Calculated properties

Formula  Symmetry  Functional  Result  experiment
Rb6Al3H4F11  P4/mmm  r²SCAN  mass per unit volume 3.11 g/cm3; formation energy with respect to competing phases 16 meV atom⁻¹; cohesive energy of the solid 4.08 eV per atom  -
CaAl₂C₂  P3̄m1  r2SCAN+rVV10  mass per unit volume 3.04 g/cm3; formation energy with respect to competing phases -94 meV atom⁻¹; cohesive energy of the solid 5.40 eV per atom  -
Cr₈PaTiSn₇As₇O₄₈  C2  r2SCAN+U  mass per unit volume 6.16 g/cm3; formation energy with respect to competing phases 41 meV atom⁻¹  -
K₃DySc₂O₆  I4̄2d  HSE  mass per unit volume 3.42 g/cm3; formation energy with respect to competing phases 100 meV atom⁻¹  -
BaPaW₂N₆  P4/mmm  r2SCAN+rVV10  mass per unit volume 8.99 g/cm3; formation energy with respect to competing phases -51 meV atom⁻¹; cohesive energy of the solid 6.63 eV per atom; total DOS at the Fermi energy 0.28 per eV per atom  -
VOF3  Imm2  r2SCAN+rVV10  mass per unit volume 3.38 g/cm3; formation energy with respect to competing phases 19 meV atom⁻¹; cohesive energy of the solid 4.96 eV per atom  VOF3 (phase not stated): density 2.459 g/cm³ (293 K, pycnometry)
CsCuMo₃O₁₀  Pna2₁  r2SCAN+U  mass per unit volume 3.72 g/cm3; formation energy with respect to competing phases 43 meV atom⁻¹  -
AgInSnSe₂S₂  Imma  r2SCAN+rVV10  mass per unit volume 5.59 g/cm3; formation energy with respect to competing phases -5 meV atom⁻¹; cohesive energy of the solid 3.51 eV per atom  -